Simulation summary

According to PBE0-D3(BJ), gaseous Zr(tBu)Cl3 has a magnitude of the dipole moment of 2.39 D, a HOMO energy, E$_{HOMO}$ of -7.17 eV, a computed ΔE$_{HOMO}$-LUMO of 5.07 eV, a zero-point vibrational energy of 322.8 kJ mol⁻¹, a S°(298 K) of 470 J/(mol K) and a harmonic frequency of the mode with the highest IR intensity of 416 cm⁻¹.
At the ωB97M-V without VV10//ωB97X-D3(BJ) level, gaseous AlCl3(thf) (name: trichloro(tetrahydrofuran)aluminium) shows a magnitude of the dipole moment of 7.42 D.
According to scalar-relativistic r2SCAN, an isolated Ne⁰–Fe⁰ atom pair (lowest-energy state found, μ > 0 for Fe(δ+) polarity) has a dipole at 0.15 Å internuclear separation of -0.12 D, a dipole at 0.2 Å internuclear separation of 0.38 D, a dipole at 0.25 Å internuclear separation of 0.58 D, a dipole at 0.3 Å internuclear separation of 3.34 D, a dipole at 0.35 Å internuclear separation of 1.27 D and a dipole at 0.4 Å internuclear separation of 1.15 D.
At the ωB97M-V without VV10//ωB97X-D3(BJ) level, gaseous Ca(OH) (name: hydroxocalcium) shows a magnitude of the dipole moment of 1.12 D.
At the ωB97M-V without VV10//ωB97X-D3(BJ) level, gaseous Si(allyl)(OMe)3 (name: (allyl)trimethoxysilane) shows a magnitude of the dipole moment of 1.25 D.
At the ωB97M-V without VV10//ωB97X-D3(BJ) level, gaseous ZrCl(OMe) (name: chloro(methoxo)zirconium) (remark: a ground state's spin is unsure) shows a magnitude of the dipole moment of 3.25 D.
According to PBE0-D3(BJ), gaseous Ir(OAc)3 has a magnitude of the dipole moment of 0.14 D, a HOMO energy, E$_{HOMO}$ of -6.44 eV, a computed ΔE$_{HOMO}$-LUMO of 5.80 eV, a zero-point vibrational energy of 412.9 kJ mol⁻¹, a S°(298 K) of 514 J/(mol K) and a harmonic frequency of the mode with the highest IR intensity of 1548 cm⁻¹.
According to PBE0-D3(BJ), gaseous MoCl5(AsH3) has a magnitude of the dipole moment of 2.89 D, a HOMO energy, E$_{HOMO}$ of -7.39 eV, a computed ΔE$_{HOMO}$-LUMO of 2.58 eV, a zero-point vibrational energy of 82.5 kJ mol⁻¹, a S°(298 K) of 496 J/(mol K) and a harmonic frequency of the mode with the highest IR intensity of 377 cm⁻¹.